HSE06 on r²SCAN geometries gives an O atom (bonded to 2 In and 1 Ga at 1.87 to 2.15 Å) in amorphous InGaZnO4 cooled from the melt at 270 K/ps (defect-free, quenched sample 7) (remark: such values missed their lab check; a learned potential made the glass) a C_Q(¹⁷O) of 5.54 MHz.

r2SCAN predicts that an O atom (bonded to 2 Ga and 1 Zn; 2.78 Å from the defect) at interstitial H (charge -1; as H on metal; nearest metals Zn at 1.6 Å, In at 2.1 Å, Ga at 2.4 Å, Ga at 3.1 Å and Ga at 3.2 Å) in amorphous indium gallium zinc oxide with an atomic ratio of In:Ga:Zn = 1:3:2 (remark: such values missed their lab check; a learned potential made the glass; usually not the lowest form at this charge; includes a lasting rearrangement of the glass) has a C_Q(¹⁷O) of 4.46 MHz and an electric-field-gradient (EFG) asymmetry η of 0.79.

r2SCAN gives an O atom (bonded to 1 Ga and 2 Zn; 2.76 Å from the defect) at interstitial H (charge -1; as H on metal; nearest metals Zn at 1.7 Å, Zn at 1.7 Å, Zn at 2.8 Å, Ga at 2.8 Å and Zn at 3.1 Å) in amorphous ternary oxide containing gallium and zinc in a mole ratio of 1 to 2 (remark: such values missed their lab check; a learned potential made the glass; usually not the lowest form at this charge; the sign means little, as η is near 1) a C_Q(¹⁷O) of 3.84 MHz and an electric-field-gradient (EFG) asymmetry η of 0.99.

r2SCAN gives an O atom (bonded to 4 In; 2.70 Å from the defect) at interstitial H (charge -1; as a hydroxyl; nearest metals In at 2.5 Å, Ga at 2.5 Å, In at 2.6 Å, In at 2.6 Å and In at 2.9 Å) in amorphous ternary oxide containing indium and gallium in a mole ratio of 2 to 1 (remark: such values missed their lab check; a learned potential made the glass; it may ionize in a larger cell; metals trap two of the electrons, and in HSE06 such forms are almost never as stable as charge +1; includes a lasting rearrangement of the glass) a C_Q(¹⁷O) of -2.32 MHz and an electric-field-gradient (EFG) asymmetry η of 0.09.